Calculated properties

When tetragonal Lu3O4Br (space group P4/mmm) (on the lattice of La3O4Br) is calculated with DD-r²SCANH, the calculated direct band gap is 4.841 eV.

When Sr6Ir3Zn2Cd (space group Cm) is calculated with MACE-MPA-0 (machine-learned potential), the transverse wave speed c_T in a polycrystalline solid is 1.414 km/s and the elastic Debye temperature θ_D is 145.1 K.